Simulation summary

With r²SCAN ΔSCF on r²SCAN+rVV10 geometries, we obtain for an O atom (bonded to Ru, and to Si of the surface) of intact adsorbed RuO4 on dried amorphous SiO2, with strained, exposed Si and 1.4 free OH per nm² (coverage 0.69 per nm²) (remark: not checked against measurements; one small patch, and a learned potential made the glass; the surface is metastable, as it has a lower form) an initial-state part of the O 1s shift (relative to O bonded to Ru in gaseous RuO4) of 0.30 eV.